* F diffusion along the (20-21)[1-210] symmetric tilt grain boundary in hcp Ru: RPBE (remark: the same calculation in r2SCAN missed its lab check) solute segregation energy from the preferred site in bulk ruthenium (negative for binding) -1.53 eV
* P diffusion along the coincidence interface of Ru(0001) with Si-terminated 3C-SiC(111), 4:3 heterointerface supercell, azimuthal angle 30°, misfit strain of 1.4% and 1.4% accommodated in SiC: DFT-PBEsol (remark: the same calculation in r2SCAN missed its lab check; an idealized interface) solute segregation energy from the preferred site in bulk ruthenium (negative for binding) -0.74 eV
* Co diffusion along the coincidence interface of Ru(0001) with β-Si3N4(0001), 25:3 heterointerface supercell, azimuthal angle 30°, misfit strain of 2.6% and 2.6% accommodated in Si3N4: DFT-PBEsol (remark: the same calculation in r2SCAN missed its lab check; an idealized interface) solute segregation energy from the preferred site in bulk ruthenium (negative for binding) -0.81 eV
* Cu diffusion along the coincidence interface of Ru(0001) with N-terminated TiN(111), matched at 16:13 surface cells, rotated by 13.9°, TiN strained by 0.3% and 0.3%: RPBE (remark: the same calculation in r2SCAN missed its lab check; an idealized interface; not relaxed in its magnetic state) solute segregation energy from the preferred site in bulk ruthenium (negative for binding) -0.75 eV